Crystal	System	Method	Remark	Participation of the named motion in the band [%]
hydroxylated monoclinic HfO2(-111) slab carrying 2.3 bridging and 2.3 terminal OH groups per square nanometer	band of the Hf-O stretch of O bonded to Hf and Si (mixed with the skeletal bend at Si bonded to two C, N and O; one mode per cell) at the reacting site after the step O-H* + SiMe2(NMe2)2 → O-SiMe2(NMe2)* + HNMe2, 1.3 nm² surface cell	r2SCAN+rVV10	the product may have lower forms; less sure, as it couples to atoms that were held	50
clean p(2×2)-reconstructed Si(100) surface with asymmetric dimers	band of the bend of CH bonded to two C and Hf (mixed with the C-C stretch of CH bonded to two C and Hf; the 3rd highest in wavenumber of 6 such; one mode per cell) at the reacting site after the step HfCp(NMe2)3 → Hf(C5H5)(NMe2)2* + NMe2*, 1.2 nm² surface cell	r2SCAN+rVV10	the product may have lower forms	76
adsorbate-free AlN(10-10)	band of the Al-N stretch of N bonded to Al and two C (one mode per cell) at the reacting site after the step Hf(NMe2)4 → Hf(NMe2)3* + NMe2*, 0.9 nm² surface cell	r2SCAN+rVV10	the product may have lower forms; less sure, as it couples to atoms that were held	41
clean Ru(0001) surface	band of the skeletal bend at C bonded to O and W (mixed with the skeletal bend at W bonded to four C and four Ru; the lower in wavenumber of 2 such; 2 modes per cell) at the reacting site after the step W(CO)5* → W(CO)4* + CO* (earlier: W(CO)6 dissociates at its bond to CO), 1.0 nm² surface cell	r2SCAN+rVV10	the product may have lower forms	36
α-cristobalite SiO2(101) with a single-silanol density of 4.9 nm⁻²	band of the bend of CH bonded to two C and Hf (mixed with the C-C stretch of CH bonded to two C and Hf; the highest in wavenumber of 7 such; 2 modes per cell) at the reacting site after the step O-H* + Hf(MeCp)2Me(OMe) → O-Hf(MeCp)Me(OMe)* + MeCpH, 1.6 nm² surface cell	r2SCAN+rVV10	the product may have lower forms	43
amorphous Si3N4 with 4.3 NH2 and 4.3 NH per nm²	band of the rock of CH3 bonded to N (the 2nd highest in wavenumber of 4 such; one mode per cell) at the reacting site after the step N-H* + Hf(NMe2)4 → N-Hf(NMe2)3* + HNMe2, 1.2 nm² cell	r2SCAN+rVV10	one small patch, and a learned potential made the glass; the product may have lower forms	79
bare (-111) surface of monoclinic ZrO2	band of the rock of CH3 bonded to N (mixed with the antisymmetric N-C stretch of CH3 bonded to N; the 3rd highest in wavenumber of 3 such; one mode per cell) at the reacting site after the step SiMe3(NMe2) → SiMe3* + NMe2*, 1.3 nm² surface cell	r2SCAN+rVV10	the product may have lower forms	44
amorphous InGaZnO4 surface model (OH coverage = 6.9 nm⁻²)	band of the rock of SiH2 bonded to two O (mixed with the skeletal bend at SiH2 bonded to two O; one mode per cell) at the reacting site after the step O-H* + O-SiH2(NEt2)* → (O)2SiH2* + HNEt2 (earlier: SiH2(NEt2)2 binds at O-H and loses NEt2 as HNEt2), 1.2 nm² surface cell	r2SCAN+rVV10	one small patch, and a learned potential made the glass; the product may have lower forms	45